DFT results

[r2SCAN+rVV10] GaN with dual cation substitution by Zn (16.7%) and Si (16.7%) in the layered-hexagonal (h-BN-type) phase, layers held planar, σ = 0, single SQS configuration, Ga32Zn8Si8N48 (remark: the same calculation in HSE06 missed its lab check): computed band gap (counting any defect levels) = 1.60 eV
[harmonic transition-state theory on r2SCAN+rVV10//rev-vdW-DF2] BCl3* → BCl2* + Cl* on Co(0001) (remark: the same calculation in rev-vdW-DF2 missed its lab check on barriers): log10 of the forward rate constant in s⁻¹ (200 °C) = 12.3, log10 of the forward rate constant in s⁻¹ (300 °C) = 12.4, log10 of the forward rate constant in s⁻¹ (400 °C) = 12.4, log10 of the backward rate constant in s⁻¹ (300 °C, per site at unit coverages) = 6.7, log10 of the reaction probability per collision from the gas (300 °C) = 0.0
[HSE06] wurtzite zinc(II) oxide (No. 186), N(O)-H(i) complex, charge +1, spin 1/2, about Cs symmetry, nucleus: O with 4 Zn at 1.89 to 2.00 Å, 3.21 Å from the atom with the most spin: net p spin on the atom (in its PAW sphere) = 0.039 electrons
[r²SCAN] amorphous InGaZnO_x (In/Ga/Zn molar ratio 5/1/6), O atom (bonded to 1 In and 2 Zn; 3.73 Å from the defect) at interstitial H (charge -1; as a hydroxyl; nearest metals Zn at 2.4 Å, Zn at 2.5 Å, In at 2.5 Å, Zn at 2.5 Å and In at 2.9 Å) (remark: such values missed their lab check; a learned potential made the glass; metals trap two of the electrons, and in HSE06 such forms are almost never as stable as charge +1; includes a lasting rearrangement of the glass): quadrupole coupling C_Q of ¹⁷O = 4.31 MHz, field-gradient asymmetry η = 0.22
[ωB97M-V/SMD//B3LYP-D4] first intermediate of Si–O bond scission in Si(OSiH3)F2-OSiH3 (SiO2 cluster model) by HF in water, 3 further explicit waters, etchant at 1 mol/L, associative path; at this point: adduct: Si-O Wiberg bond order (bond to the leaving group) = 0.66, intrinsic atomic orbital charge on the central Si = 2.00 e, intrinsic atomic orbital charge on the leaving O = -1.00 e
[r2SCAN+rVV10] hydroxylated (0001) surface of α-quartz SiO2 with 9.7 geminal silanol groups nm⁻², etch step (*O)2Si(OH)2 + HCl(g) + H2O(g) → (*O)2SiCl(OH) + H2O(g) + H2O(g) (HCl replacing OH, with H2O as the proton's relay), periodic surface cell, 1.44 nm² in area (remark: the saddle covers only a later part of the step): Si-Cl distance at the transition state (a bond that the reaction forms) = 2.11 Å, O-H distance at the transition state (a bond that the reaction forms, shorter of two) = 0.96 Å, O-H distance at the transition state (a bond that the reaction forms, longer of two) = 0.99 Å, Cl-H distance at the transition state (a bond that the reaction breaks) = 5.01 Å, O-H distance at the transition state (a bond that the reaction breaks) = 1.72 Å, Si-O distance at the transition state (a bond that the reaction breaks) = 2.18 Å
[LC-ωPBE-D3(BJ)/SMD//B3LYP-D4] Ge-Ge bond cleavage by H3PO4 in the germanium cluster model GeH2(GeH3)-GeH3 in water, 3 extra explicit H2O, [etchant] = 1 M, direct route, no adduct (remark: this method missed its lab check; in ωB97M-V/SMD it lies below a neighboring minimum, so is no barrier from that side): Gibbs energy of the second transition state relative to the separated reactants (H transfer, 25 °C) = 161.8 kJ/mol
[r²SCAN] Σ5 (201) twin boundary in B20 CoSi: shortest Co-Co distance = 2.61 Å, shortest Co-Si distance = 2.20 Å, shortest Si-Si distance = 2.37 Å
[PBEsol] vacancy-compensated Mg-doped wurtzite AlN (Mg on 18.8% of cation sites, vacancies on 6.25% of N sites), σ = 0, single SQS configuration, Al39Mg9N45 (remark: the same calculation in r2SCAN+rVV10 missed its lab check): optical permittivity perpendicular to c = 4.95, optical permittivity along c = 5.37
[r2SCAN-D4/SMD//B3LYP-D4] Si–N scission of a water-solvated silicon nitride cluster (Si(NH2)2(OH)-NHSiH3) by HF in combination with the H3O⁺ cation, 1 M pre-complexed etchant, +3 explicit H2O, associative route (remark: this method missed its lab check): Gibbs energy of the fourth transition state relative to the separated reactants (3 H transfers, 25 °C) = -85.0 kJ/mol, Gibbs energy of the fourth intermediate relative to the separated reactants (adduct, 25 °C) = -132.2 kJ/mol, Gibbs energy of the fifth transition state relative to the separated reactants (Si-N breaks, 25 °C) = -107.8 kJ/mol, Gibbs energy of the product complex relative to the separated reactants (25 °C) = -146.9 kJ/mol
[RPBE] single Rh adatom at an Ti-substituted A-type step of Rh(111), with every second edge atom replaced by Ti (remark: the same calculation in r2SCAN+rVV10 missed its lab check on barriers; the added element's arrangement is assumed): hopping barrier on the upper terrace = 0.214 eV, hopping barrier along the step's foot = 0.803 eV, barrier for descending the step by a hop, from its upper edge = 0.634 eV, Ehrlich-Schwoebel barrier by a hop (descent saddle less terrace saddle) = -0.121 eV, barrier for descending the step by exchange, from its upper edge = 0.130 eV, Ehrlich-Schwoebel barrier by exchange (descent saddle less terrace saddle) = -0.625 eV
[transition-state theory on RPBE//r2SCAN+rVV10] Ge(001)-2x1:Cl, reaction H2(g) + Cl* → H* + HCl(g) (exchange with a surface group; the two bonds swap partners) at a surface Ge atom, slab model with a 2.56 nm² lateral cell (remark: not checked against measurements): log10 of the rate of crossing the barrier in s⁻¹ (from the gas at 1 Torr, per free site, 300 °C) = -14.2, log10 of the rate of crossing the barrier in s⁻¹ (from the gas at 1 Torr, per free site, 400 °C) = -11.5, log10 of the rate of crossing the barrier in s⁻¹ (from the gas at 1 Torr, per free site, 500 °C) = -9.4